DFT results

Tl2HgNpCl8 (P2/m) was studied in r2SCAN+rVV10, where its net magnetic moment equals 0.25 μB/atom.

Within r2SCAN meta-GGA, Ca<sub>2</sub>YTaO<sub>6</sub> (calcium yttrium tantalum oxide) (I4/m) is found to have a nearest neighbours (Ta–O) of 1.97 Å, a nearest neighbours (Y–O) of 2.17 Å and a nearest neighbours (Ca–O) of 2.49 Å.